Simulation summary

cubic Sr2MgSn (Fm-3m)
functional: r²SCAN
cell length a: 8.128 Å
mass density: 3.937 g/cc
average nearest-neighbor distance: 3.519 Å
closest atom–atom distance: 3.519 Å

tetragonal Ca2Ir2GaSi (P4mm), Ca-site Na (NaCa) (8-fold site), 1 of 8 replaced
functional: r2SCAN+SOC
remark: doubtful: it includes the strain energy of another functional's geometry
substitution energy E_sub: 0.95 eV

UNi2P2 (I4/mmm)
functional: LDA
magnetization M: 0.26 μB/atom

monoclinic YSeO3F (P21/c)
functional: optB86b-vdW
remark: doubtful: it includes the strain energy of another functional's geometry
ΔE_f: -2.58 eV per atom

orthorhombic FeCoPt (Cmcm)
functional: GGA-PBEsol
D(E) averaged from about 0.4 eV below to about 0.4 eV above E_F: 0.670 states/eV per atom
spin polarisation in the vicinity of the Fermi level: -38.44 %
largest atomic spin magnetic moment: 2.781 μ_B

trigonal HfZr3S4Se4 (P3), S-site P (PS) (next to 1 Hf and 2 Zr), 1 of 12 replaced
functional: rMS-RPBEl
theoretical largest E_g near the Fermi energy: 0.693 eV
theoretical E_LUMO − E_HOMO: 0.000 eV

bridgmanite (magnesium metasilicate) (Pnma), O-site As (AsO) (4-fold site), 1 of 24 replaced
functional: r2SCAN+D3(BJ)
substitution energy E_sub: 11.45 eV

tetragonal SrPdCuGe2 (I-4m2), (100) surface plane, 8.6 Å thick film
functional: LDA
E_vac − E_F: 4.12 eV

rhombohedral MgY2Ni9 (R3m)
functional: HSE
ΔE_f: -0.37 eV per atom

orthorhombic ordered InP0.5As0.5 (Pmn21), (110) surface plane, 8.2 Å thick film
functional: PET-MAD-S 1.6 (machine-learned potential)
specific surface energy: 0.86 J m-2

tetragonal PbB2Se4 (I422), (100) surface plane, 3.7 Å thick film
functional: GGA-PBEsol
E_vac − E_CBM: 4.42 eV

tetragonal HfZrGe2As2 (P4mm), neutral As vacancy (VAs) (9-fold site), supercell of 24 atoms
functional: r²SCAN
D(E) averaged from about 0.4 eV below to about 0.4 eV above E_F: 0.358 states/eV per atom

monoclinic HfTi2CrC4 (C2/m), (010) surface plane, 4.6 Å thick film
functional: GGA-PBEsol
D(E) averaged from about 0.2 eV below to about 0.2 eV above E_F: 0.436 states/eV per atom
largest atomic spin magnetic moment: 0.000 μ_B

tetragonal LiTlSe2 (I-42d), (110) surface plane, 10.5 Å thick film
functional: HSE
E_vac − E_CBM: 4.43 eV

MnFe2Pd3Ni3 (R32)
functional: LDA
D(E) averaged from about 0.4 eV below to about 0.4 eV above E_F: 0.886 states/eV per atom
spin polarisation in the vicinity of the Fermi level: -36.45 %
largest atomic spin magnetic moment: 3.474 μ_B

orthorhombic Pd5Au2Cu (Pbam), neutral antisite Pd on the Cu sublattice (PdCu), supercell of 32 atoms
functional: r²SCAN
D(E) averaged from about 0.4 eV below to about 0.4 eV above E_F: 1.047 states/eV per atom